crystal  system  theory  q$_{Bader}$ of the reacting Ti atom at the transition state [e]  q$_{Bader}$ of the reacting Si atom at the transition state [e]
bare TiN(100)  reaction SiMe2(nOct)(NMe2) → SiMe2(nOct)* + NMe2* (SiMe2(nOct)(NMe2) = (dimethylamino)dimethyl(octyl)silane), 1.78 nm² cell  r2SCAN+rVV10  1.91  2.84